Computed values

## MoWNbTa [Imm2]
TM results
remark: doubtful: it includes the strain energy of another functional's geometry
energy difference ΔE with respect to the P4mm ordered configuration: 0.890 meV/atom

## Nb₂ScLuSi₂ [P2₁/m]
DFT-r2SCAN results
remark: doubtful: the cells may differ in a second way, such as a distortion that only some of them made, so their differences needn't come from the stated change
energy difference ΔE with respect to the P4mm ordered configuration: -4.463 meV/atom

## K₂Mg₂SbBi [P2₁/m]
DFT-PBEsol results
energy difference ΔE with respect to the P4mm ordered configuration: -0.338 meV/atom

## MnFe9CoPt [I4/mmm], I4/mmm order with 0% unlike pairs
BEEF-vdW results
remark: doubtful: it includes the strain energy of another functional's geometry
energy difference ΔE with respect to the P4mm ordered configuration: -2.926 meV/atom

## Mg₂Sr₂SiGe [Pmma]
PET-OMAD-S (machine-learned potential) results
energy difference ΔE with respect to the P4mm ordered configuration: -0.486 meV/atom